rutile TiO2 with 2 Mg for Ti and 4 Sb for Ti in 12 formula units, lowest arrangement found, stress-free, space group Pmmn, the ideal rutile cell's axes a ≤ b, single domain at 0 K and fixed strain by r2SCAN+rVV10 with PBEsol's Born charges and ε∞ (remark: this method missed its lab check; undoped rutile TiO2 comes out much too soft) => secant permittivity along b between ±1 MV/cm 32.8, P_ind along b at 1 MV/cm 2.82 μC cm⁻², energy storage density at 1 MV/cm along b 1.41 J/cm³
GaN, Ni interstitial defect (Niᵢ), charge state 0 by r2SCAN (remark: such values missed their lab check) => N 1s binding energy shift relative to defect-free bulk in the initial-state approximation (single atom 3.3 Å from the defect centre) 0.20 eV, initial-state N 1s core-level binding-energy shift relative to the perfect crystal (single atom 3.5 Å from the defect center, lower value of the 2 inequivalent sites at that distance) 0.07 eV, initial-state N 1s core-level shift (CLS, binding-energy scale) from pristine bulk for one atom in the shell 3.5 Å from the defect center, higher in value of the shell's 2 site classes 0.20 eV
ZnO, substitutional P impurity at the O site (P_O), spin magnetic moments of 0 and 1 μB in charge states +5 and +4, respectively, metastable in charge state +5 by HSE06 (remark: it has rearranged away from the named sites; the same atoms are lower as another defect; one charge is never the lowest (negative U); an unsure charge correction) => configuration coordinate displacement ΔQ for the +5/+4 transition 5.94 amu^½ Å, maximum ionic displacement between the +5 and +4 charge states 0.47 Å
water-solvated Ge(GeH₃)₂(OH)-OGeH₃, initial state, bond at the dash not yet attacked by ωB97M-V/SMD//B3LYP-D4 => Wiberg index of the scissile Ge–O bond to the leaving group 0.76, IAO-derived charge of the germanium center 0.92 e, intrinsic atomic orbital (IAO) charge of the departing oxygen -0.95 e, HOMO eigenvalue -9.045 eV, orbital energy of the possibly diffuse LUMO 0.927 eV